crystal  space group  theory  result  lab value
V2Ti2SSe7  P3m1, No. 156  r²SCAN+D3(BJ)  density 5.175 g/cm³; mean distance to the nearest neighbour 2.507 Å; lattice constant a 3.388 Å; lattice constant c 25.25 Å; mean distance from the V site to its 6 nearest neighbours 2.484 Å  -
KAsTe3  Immm, No. 71  DFT (r2SCAN)  density 4.577 g/cm³; mean distance to the nearest neighbour 2.828 Å; lattice constant a 8.077 Å; lattice constant b 8.112 Å; lattice constant c 11.00 Å; mean distance from the Te site to its first shell of neighbours 2.632 Å  -
Ti-Nb-Rh-Cu compound TiNbRh2Cu  Ama2, No. 40  DFT (r2SCAN)  density 8.753 g/cm³; mean distance to the nearest neighbour 2.560 Å; lattice constant a 5.961 Å; lattice constant b 10.22 Å; lattice constant c 10.22 Å; mean distance from the Rh site to its first shell of neighbours 2.710 Å  -
Sc3BiN  Pm-3m  DFT (r2SCAN)  density 6.575 g/cm³; mean distance to the nearest neighbour 2.430 Å; lattice constant a 4.488 Å; mean distance from the Bi site to its 12 nearest neighbours 3.173 Å  -
AgCu  P4/mmm  DFT-PBEsol  density 10.12 g/cm³; mean distance to the nearest neighbour 2.691 Å; lattice constant a 2.748 Å; lattice constant c 3.725 Å; mean distance from the Ag site to its 12 nearest neighbours 2.710 Å  AgCu (amorphous): density = 9.75 g/cm³ (metallic glass)
Mn-Pt-In compound Mn2PtIn  F-43m, No. 216  DFT-PBEsol  density 11.38 g/cm³; mean distance to the nearest neighbour 2.710 Å; lattice constant a 6.258 Å; mean distance from the Pt site to its 8 nearest neighbours 2.710 Å  -
Y-Sc-Al compound YScAl4  Pmma, No. 51  DFT (r2SCAN)  density 3.505 g/cm³; mean distance to the nearest neighbour 2.852 Å; lattice constant a 5.454 Å; lattice constant b 5.448 Å; lattice constant c 7.710 Å; mean distance from the Y site to its 16 nearest neighbours 3.246 Å  -
calcium chromium phosphide (Ca2CrP3)  P-1, No. 2  DFT-PBEsol  density 3.252 g/cm³; mean distance to the nearest neighbour 2.411 Å; lattice constant a 5.814 Å; lattice constant b 5.964 Å; lattice constant c 7.474 Å; mean distance from the P site to its first shell of neighbours 2.204 Å  -
V3GeSi5  I4mm, No. 107  DFT (r2SCAN)  density 5.240 g/cm³; mean distance to the nearest neighbour 2.552 Å; lattice constant a 3.144 Å; lattice constant c 23.46 Å; mean distance from the V site to its 10 nearest neighbours 2.579 Å  -
AlCu11  C2/m  DFT (r2SCAN)  density 8.620 g/cm³; mean distance to the nearest neighbour 2.524 Å; lattice constant a 8.435 Å; lattice constant b 7.606 Å; lattice constant c 4.419 Å; β of the conventional cell 99.34 °  -
Co8RuIr  P3m1  DFT-PBEsol  density 11.32 g/cm³; mean distance to the nearest neighbour 2.444 Å; lattice constant a 2.550 Å; lattice constant c 19.92 Å; mean distance from the Ru site to its 12 nearest neighbours 2.537 Å  -
InB3P2Sb2  Cmm2  DFT (r2SCAN)  density 4.985 g/cm³; mean distance to the nearest neighbour 2.086 Å; lattice constant a 6.447 Å; lattice constant b 7.493 Å; lattice constant c 6.244 Å; mean distance from the B site to its 4 nearest neighbours 2.250 Å  -